* IrTe₂Zr₆ (No. 189): DFT-LDA DOS near EF (about ±0.4 eV) 0.741 states/eV per atom
* TiNbAl2 (I-4m2), Si substituting for Al (site 1 of 2), 1 in 18: r2SCAN+SOC DOS near EF (about ±0.4 eV) 0.613 states/eV per atom